First-principles data

formula & space group & system & method & average volume per atom [A^3/atom] \\
\hline
Ga1 Ni1 V1 & F-43m & - & r2SCAN & 14 \\
Al4 Mn1 Ni1 & P1 & NM calculation & r2SCAN & 13 \\
Cu2 Pd1 Te1 & I4/mmm & - & r2SCAN & 19 \\
Ga4 Ge1 Hf1 Ta1 Zn1 & P2 & - & r2SCAN & 16 \\
Ga1 O4 V1 & C2221 & - & r2SCAN+D4 & 16 \\
As1 In1 Si1 Sn1 & R3m & - & r2SCAN+rVV10 & 28 \\
NaInSb2 & Aem2 & - & r2SCAN+rVV10 & 31 \\
Ag11 B4 Li2 Sc1 & P-3m1 & - & PBEsol & 14 \\